DFT results

1. reaction H2* + Cl* → HCl* + H* on Al-terminated D023-ZrAl3(110): rev-vdW-DF2 (remark: not checked against measurements) ΔE of reaction with adsorbates at infinite separation 1.34 eV
2. monoclinic HfO2, nitrogen–zirconium defect pair (N_{O}–Zr_{Hf}), charge -1, on the O site with 4 Hf at 2.14 to 2.25 Å, atom: Zr with 6 O at 2.06 to 2.28 Å and 1 N at 2.17 Å, part of the defect: r²SCAN ground-state Bader charge of Zr 2.61 e
3. elementary step *SiH3Cl → *SiH2Cl + *H on Si-terminated C54-TiSi2(111) in the presence of 4.4 preadsorbed CH3CH(CH3)O per nm², simulation cell of 1.36 nm² in the surface plane: RPBE//rev-vdW-DF2 (remark: the surface itself rearranges; the layer rearranges into a higher form than its reference, and a lower one may exist; the layer has a lower arrangement that the search missed; counts from the reactant's rearranged layer; the top may be too high, as its layer is in a higher form than the reactant's; the search may have missed a lower arrangement of the layer) E_a,rev (from separately adsorbed products) 0.08 eV
4. Al(N(CH3)2)Cl on the Al-terminated NiAl(100) surface: rev-vdW-DF2 q_ads (Bader) -0.68 e, adsorbate-induced work function change, one adsorbate per 1.0 nm² 0.29 eV, highest harmonic vibrational frequency of the adsorbate 3000 cm-1
5. amorphous indium gallium zinc oxide with an atomic ratio of In:Ga:Zn = 2:3:1, O atom (bonded to 1 In and 2 Ga; 2.73 Å from the defect) (the lower in shift of 2 such) at an O vacancy holding two H (charge +2; as one H on metal and a hydroxyl; the missing O was bonded to 1 In, 2 Ga and 1 Zn; nearest metals Ga at 1.8 Å, Ga at 2.3 Å, In at 2.4 Å, Zn at 2.8 Å and Ga at 3.4 Å): r²SCAN (remark: not checked against measurements; a learned potential made the glass; without the cell's charged background, about 0.2 eV higher per unit of positive charge; with the core hole its sign may differ) initial-state O 1s core-level shift (CLS) from the mean O binding energy in the defect-free film -0.44 eV, O 1s binding energy shift in the initial-state approximation, relative to the same atom without the defect 0.10 eV
6. clean aluminum (111) surface, reaction Me* + H* → CH4 (ligand's removal by adsorbed hydrogen; following CH4 → Me* + H*), 1.10 nm² slab cell: r²SCAN+rVV10 (remark: not checked against measurements) overall reaction energy, products separated -0.73 eV, pre-desorption reaction energy (to adsorbed products) -0.83 eV, desorption energy of the volatile product 0.10 eV
7. initially clean Cu(111) with 4.6 Br atoms added per nm², recoil ejection of CuBr from the surface, kick along the outward normal to the group CuBr as a whole with ligands that it shared with its neighbours, which has 9 Cu-Cu and 2 Br-Cu bonds to the surface and whose Cu lies 2.02 Å below the highest atom, 0.66 nm² cell at 0 K: RPBE on r²SCAN geometries (remark: the same calculation in r2SCAN missed its lab check on differences between elements' cohesive energies) energy to remove a neutral CuBr fragment to infinity without any relaxation 3.18 eV
8. amorphous indium gallium zinc oxide with an atomic ratio of In:Ga:Zn = 2:1:2, In atom (with a share of the trapped electrons; neighbours O at 2.14, 2.15, 2.20 and 2.34 Å; nearest metal Ga at 2.69 Å; 1.87 Å from the defect) at an O vacancy with one H 3.2 Å away (charge -1; as H on metal; the missing O was bonded to 1 In, 1 Ga and 2 Zn; the metals nearest to the vacant site are Ga at 1.5 Å, In at 1.9 Å, Zn at 2.2 Å, In at 3.0 Å and In at 3.6 Å): r²SCAN (remark: such values missed their lab check, which had only other elements; a learned potential made the glass; metals trap two of the electrons, and in HSE06 such forms are almost never as stable as charge +1) quadrupole coupling constant C_Q of ¹¹⁵In -257 MHz, quadrupolar asymmetry 0.69
9. low-cristobalite SiO2(101) (single-silanol coverage: 4.9 nm⁻²), band of the O-H stretch of weakly hydrogen-bonded OH bonded to Si (the 2nd highest in wavenumber of 3 such; one mode per cell) at the reacting site after the step Zr-O-H* + HfCl4 → Zr-O-HfCl3* + HCl (earlier: ZrCl4 binds at O-H and loses Cl as HCl, then H2O replaces the grafted group's Cl with OH, releasing HCl (three times)), lateral cell size 1.6 nm²: r²SCAN+rVV10 (remark: such values missed their lab check in r2SCAN+rVV10; the product may have lower forms; rough for a hydrogen-bonded group) anharmonic wavenumber estimated from a Morse potential 3491 cm-1
10. bixbyite Dy2O3, rhodium replacing dysprosium, site 8a, first coordination shell 6 × O, average site–O distance 2.28 Å: HSE d_min(Rh–O), q = -1 2.17 angstrom, displacement of Rh from the lattice site in charge state -1 0.00 angstrom, d_min(Rh–O), q = -3 2.03 angstrom, displacement of Rh from the lattice site in charge state -3 1.24 angstrom, d_min(Rh–O), q = -4 2.07 angstrom, displacement of Rh from the lattice site in charge state -4 1.40 angstrom
11. gas-phase dissociative electron attachment e⁻ + SbH(tBu)2 → Sb(tBu)2⁻ + H: PBE0-D3(BJ)//ωB97X-D3(BJ) (remark: not checked against measurements) thermochemical threshold E_th(0 K) 1.68 eV
12. AlN, boron–hafnium defect pair (B_{Al}–Hf_{Al}), charge 0, spin 1/2, about C1 symmetry, nucleus: B with 4 N at 1.58 to 1.71 Å, part of the defect, 3.16 Å from the atom with the most spin: DD-PBE0 on HSE06 geometries ¹¹B Fermi contact term A_iso 54.7 MHz, ¹¹B anisotropic hyperfine constant b (A∥ = a + 2b) 2.87 MHz, C_Q(¹¹B) -0.61 MHz, Voronoi atomic spin population ρ 0.031 electrons